Simulation summary

Q: What does DFT-r2SCAN give for LaIrIn4 (space group Cmcm, No. 63)?
A: The hyperbolic window width is 0.00 eV and the mean imaginary part of the interband dielectric function from 800 to 2500 nm is 40.

Q: What does DFT-r2SCAN give for La2Cu2Zn3 (space group C2/m, No. 12)?
A: The hyperbolic window width is 0.00 eV and the mean imaginary part of the interband dielectric function from 800 to 2500 nm is 52.

Q: What does DFT-r2SCAN give for LaPd4Au2 (space group I4/mmm, No. 139)?
A: The hyperbolic window width is 0.00 eV and the mean imaginary part of the interband dielectric function from 800 to 2500 nm is 37.

Task: estimate the DFT-r2SCAN result for FeNi (space group C2/m).
Answer: hyperbolic window width 0.00 eV and mean imaginary part of the interband dielectric function from 800 to 2500 nm 24

Task: estimate the DFT-r2SCAN result for Y3Mg3Pd2Pt (space group P-62m, No. 189).
Answer: hyperbolic window width 0.00 eV and mean imaginary part of the interband dielectric function from 800 to 2500 nm 41

Q: What does DFT-r2SCAN give for SmNi2Si2 (space group I4/mmm)?
A: The hyperbolic window width is 0.00 eV and the mean imaginary part of the interband dielectric function from 800 to 2500 nm is 26.

Task: estimate the DFT-r2SCAN result for TmFe2Ge2 (space group I4/mmm, No. 139).
Answer: hyperbolic window width 0.00 eV and mean imaginary part of the interband dielectric function from 800 to 2500 nm 26

Q: What does DFT-r2SCAN give for Sc6AgAl5 (space group Cmmm)?
A: The hyperbolic window width is 0.00 eV and the mean imaginary part of the interband dielectric function from 800 to 2500 nm is 22.

Task: estimate the DFT-r2SCAN result for SrLaIn6 (space group Pmm2, No. 25).
Answer: hyperbolic window width 0.00 eV and mean imaginary part of the interband dielectric function from 800 to 2500 nm 47

Q: What does DFT-r2SCAN give for Pt2Si (space group I4/mmm)?
A: The hyperbolic window width is 0.00 eV and the mean imaginary part of the interband dielectric function from 800 to 2500 nm is 15.

Task: estimate the DFT-r2SCAN result for LaAu5In (space group I-4m2, No. 119).
Answer: hyperbolic window width 0.00 eV and mean imaginary part of the interband dielectric function from 800 to 2500 nm 39

Task: estimate the DFT-r2SCAN result for AcPt2Pb (space group Pmma).
Answer: hyperbolic window width 0.00 eV and mean imaginary part of the interband dielectric function from 800 to 2500 nm 32